First-principles data

crystal; space group; case; functional; remark; result
Sc9Bi3C2N; P-3m1; -; r2SCAN meta-GGA; -; "N(E) within ~0.4 eV of EF 0.707 states/eV per atom; E_mix (ref. Sc3BiN and Sc3BiC, both Pm-3m) -0.928 meV atom⁻¹"
Cr2TiHf2N5; R-3m; -; TM; -; "N(E) within ~0.4 eV of EF 0.294 states/eV per atom; DOS spin polarization near EF -11.43 %; maximum site-projected spin moment 2.541 μ_B"
InCuSc; P31m; In_Sc (q = 0), 27 atoms per supercell; DFT (PBEsol); -; N(E) within ~0.4 eV of EF 0.458 states/eV per atom
Pd5Al6; C2/m; -; DFT (PBEsol); doubtful: it relaxed to a cell whose proportions differ from the given one's by over 8%; "N(E) within ~0.4 eV of EF 0.314 states/eV per atom; Hill shear modulus 59.84 GPa; Hill Young's modulus EH 158.5 GPa; VRH Poisson's ratio 0.325; speed of sound (longitudinal, polycrystalline) 5.708 km/s; transverse sound velocity vt of the polycrystalline aggregate 2.908 km/s"
SnPt4Se10; P-3m1; neutral Pt interstitial, 45-atom cell; rev-vdW-DF2; doubtful: the cells may differ in a second way, such as a distortion that only some of them made, so their differences needn't come from the stated change; N(E) within ~0.4 eV of EF 0.260 states/eV per atom
SnIn5Ag3; Cm; V_Ag (q = 0) (next to 2 Ag, 6 In and 2 Sn), 27 atoms per supercell; DFT (PBEsol); -; N(E) within ~0.4 eV of EF 0.406 states/eV per atom
GaAgMgCa; F-43m; Au_Ag, sublattice concentration 1/8; DFT-LDA; -; N(E) within ~0.4 eV of EF 0.447 states/eV per atom
SnPt3La; P4mm; -; DFT (PBEsol); -; N(E) within ~0.4 eV of EF 0.405 states/eV per atom
Sr2Pd3AlSi4; C222; -; MVS; -; N(E) within ~0.4 eV of EF 0.348 states/eV per atom
SnIr; P-3m1; Cd_Ir, sublattice concentration 1/18; HSE06 hybrid DFT; -; N(E) within ~0.4 eV of EF 0.284 states/eV per atom
AlZnY2; Fm-3m; Mg_Zn, sublattice concentration 1/8; HSE12; -; N(E) within ~0.4 eV of EF 0.425 states/eV per atom
Ta2Ti3C5; R-3m; -; DFT-LDA; -; N(E) within ~0.4 eV of EF 0.280 states/eV per atom